First-principles data

With r2SCAN+rVV10, we obtain for a free-standing (100) film of 6 cation layers cut from polar orthorhombic (Pca21) ZrO2 (polar axis c, 1×2 cell, bare, doped with 2 Gd for Zr and 1 O vacancy per 51 Å² cell, dopants in the middle layers) (remark: not checked against measurements; the doped film is only metastable) a solution energy relative to bixbyite Gd2O3 and monoclinic ZrO2 of 0.669 eV per Gd and an absolute difference in vacuum-level step between the doped and undoped films of 0.33 eV.
Calculations on an O atom (neighbours Zn at 1.92 Å (which has 4 O), In at 2.03 Å (6 O), In at 2.13 Å (6 O); 3.4 Å from the defect) at an O vacancy (charge 0; the missing O was bonded to 2 In and 2 Zn; nearest metals In at 1.3 Å, In at 1.8 Å, Zn at 2.3 Å, Zn at 2.7 Å and Ga at 3.5 Å) in amorphous InGaZnO_x (In/Ga/Zn molar ratio 2/1/1) (broadening width 1 eV, energies corrected to reproduce the experimental peak in ZnO) with r2SCAN with a full core hole (remark: not checked against measurements; a learned potential made the glass; includes a lasting rearrangement of the glass) yield an O K-edge XANES peak height (absolute cross section, peak 1 of 3) of 1.01 Mb, an O K-edge XAS peak cross-section (peak 2 of 3) of 0.84 Mb and an oxygen K-edge X-ray absorption cross section at peak 3 of 3 of 0.37 Mb.
Calculations on atomic Cl adsorbed on fluorinated monoclinic HfO2(-111), with 18.3 F per nm² (coverage 0.76 per nm²) with RPBE-D3//r2SCAN+rVV10 (remark: not checked against measurements; the surface is metastable, as it has a lower form; a bond of the surface opens) yield an adsorption energy, defined as E(adsorbate/surface) − E(surface) − E(free adsorbate) of -0.16 eV and an adsorption energy using one-half the total energy of free Cl2 as the zero of 1.13 eV.
Calculations on a Nb substitutional on Si in zincblende SiGe (ordered-alloy cell, N↑ − N↓ equivalent to 0 μB with defect charge +1 and 1 μB with defect charge 0) with DD-r2SCAN yield an offset ΔQ of the potential energy curve minima for charge states +1 and 0 of 10.71 amu^½ Å and a largest single-atom relaxation between charge states +1 and 0 of 0.86 Å.
Calculations on the band of the bend of OH bonded to Si (mixed with the Si-O stretch of OH bonded to Si; one mode per cell) at the reacting site before the step O-H* + HfCl4 → O-HfCl3* + HCl on dried amorphous SiO2 slab with a free OH coverage of 1.4 per nm² and strained Si exposed at the surface (lateral cell size 1.5 nm²) with r2SCAN+rVV10 (remark: not checked against measurements; one small patch, and a learned potential made the glass) yield an IR band intensity per simulation cell (electric field along the surface normal) of 54 km/mol.
With LAK on r2SCAN geometries, we obtain for an In atom (bonded to 6 O; 2.53 Å from the defect) at interstitial H (charge -1; as H on metal; nearest metals Ga at 1.6 Å, In at 2.5 Å, In at 2.5 Å, Zn at 2.6 Å and Ga at 2.6 Å) in InGaZnO4 in a low-density amorphous state at 5.53 g/cm³ (remark: such values missed their lab check, which had only other elements; a learned potential made the glass; usually not the lowest form at this charge) a ¹¹⁵In quadrupole coupling C_Q (eQV_zz/h) of 139 MHz.
With ωB97M-V//ωB97X-D3(BJ), we obtain for gaseous Hf(NMe2)(OEt)⁻ (anion of: (dimethylamido)(ethoxo)hafnium) (remark: more diffuse functions might bind the anion more) a ground-state spin multiplicity (2S + 1) of 2.
With rev-vdW-DF2//r2SCAN+rVV10, we obtain for the reaction [C2H5S]* + HfCp(NMe2)3 → NMe2* + [C2H5S]Hf(C5H5)(NMe2)2 (HfCp(NMe2)3 = (cyclopentadienyl)tris(dimethylamido)hafnium) at a full inhibitor layer of ethanethiol (bound by EtSH → C2H5S* + ½ H2; 6.1 per nm²), less one molecule per cell, on clean Cu(111) (lateral cell area: 1.48 nm²) (remark: not checked against measurements; the separated products may be too high) an overall reaction energy, separated reactants to separated products of 1.22 eV.
Calculations on the reaction AlHCl* → AlH* + Cl* on Ir(111) with RPBE//rev-vdW-DF2 (remark: a bond is so stretched that an adsorbate may be little more than its pieces; the barrier may be far too high, as the path may not begin at the reactant's lowest pose) yield an Ea from the adsorbed reactant of 1.65 eV.
Calculations on an O atom (bonded to 1 In and 3 Ga at 1.82 to 2.50 Å) in amorphous InGaZnO_x (In/Ga/Zn molar ratio 1/1/2) (pristine structure from quench run 4) with HSE06 on r2SCAN geometries (remark: such values missed their lab check; a learned potential made the glass) yield a ¹⁷O quadrupolar coupling constant C_Q of -3.48 MHz.
Calculations on a Mo atom (in ClMoO2; bonded to 2 O and Cl, and to O of the surface) of reacted MoO2Cl2 (split into ClMoO2 (on O and Ru) and Cl (on Ru)) on Ru(0001)-p(2×2)-O (θ = 1/4, hcp sites) (surface concentration Γ = 0.99 nm⁻²) with PBEsol ΔSCF on r2SCAN+rVV10 geometries (remark: not checked against measurements; other products may be lower; less sure for a transition metal in a compound) yield a work-function-corrected Mo 3d5/2 BE shift (adsorbate-free surface Φ added) relative to Mo coordinated by 2 O and 2 Cl in gas-phase MoO2Cl2 of -4.15 eV.
With ωB97M-V//ωB97X-D3(BJ), we obtain for the gas-phase dissociative electron attachment e⁻ + In(NMe2)3 → In(NMe2)2⁻ + NMe2 (remark: not checked against measurements) a thermodynamic energy threshold E_thr at 0 K of 0.32 eV.
Calculations on gaseous OsI3 (name: osmium triiodide) with B2GP-PLYP-D3(BJ)//ωB97X-D3(BJ) (remark: not checked against measurements; probably a little low, as the bonds to iodine come out too short) yield an EA (vertical) of 2.56 eV and a negative-ion vertical detachment energy of 3.49 eV.
Calculations on one impact of a neutral 5 eV H atom on bare Si(100), with buckled dimers (p(2×2)) (incident along the normal, on a line that passes 1.79 Å from Si at the top and 0.84 Å from Si 1.4 Å below the top, slab at 0 K, at the moment of the greatest force on the projectile) with r2SCAN molecular dynamics (remark: the total energy wasn't well conserved; one trajectory, not a mean) yield a kinetic energy of the projectile of 0.24 eV.
Calculations on a free-standing (-111) film of 3 cation layers cut from monoclinic (P21/c) Hf0.5Zr0.5O2 (Hf and Zr in alternate planes, in-plane lattice relaxed, with areas as cut, bare) with HSE06 on r2SCAN+rVV10 geometries (remark: not checked against measurements) yield an E_surf (mean of both faces) of 1.03 J/m2, an energy above the bulk monoclinic (P21/c) polymorph of 471.9 meV per cation and an absolute vacuum-level difference between the two surfaces of 0.00 eV.
With PBE0-D3(BJ), we obtain for the gas-phase reaction Be(NEtMe)2 → Be(NEtMe) + NEtMe a Be-L bond length in the reactant (L = leaving ligand, bound through N) of 1.511 Å, a cumulative Wiberg-Mayer bond order of the leaving ligand to the remaining fragment of 0.51, a relaxed bond stiffness (inverse compliance) of the bond being cleaved of 427 N/m, a q_Bader(leaving ligand) in the reactant of -0.84 e and an electronic dissociation energy to unrelaxed fragments of 424 kJ mol⁻¹.